{"compound": "HfN", "space_group": "Fm-3m", "system": "in shear on (111) along [11-2], other stresses relaxed", "method": "DFT-r2SCAN", "remark": "past the first instability in r2SCAN", "separation of the hafnium–nitrogen neighbours most extended by the load when sheared to 49% strain [Å]": 2.716}